DFT results

[PBEsol] Ba₂Cu₂HfS₅ (space group C2/m): lowest optical phonon at the zone centre (negative if imaginary) = 52.44 cm⁻¹
[v2-sregTM] ZrRuIrAl (space group F-43m), neutral antisite zirconium on the ruthenium sublattice (Zr_Ru), 32 atoms/cell (remark: doubtful: the moment doesn't fit the electron count, so bands are partly filled on this k-mesh): computed gap between filled and empty levels = 0.000 eV